{"formula": "monoclinic HfO2, space group P21/c, doped with lutetium (6.25% of cation sites) and containing 1.56% compensating oxygen vacancies", "case": "epitaxially strained to the (111) plane of the polar phase at +2% biaxial strain, in its own lowest-energy orientation, single Hf30Lu2O63 SQS", "xc": "r2SCAN+rVV10", "Z*(Lu), mean [e]": 3.83, "Z*(Hf), mean [e]": 5.13, "Z*(O), mean [e]": -2.56}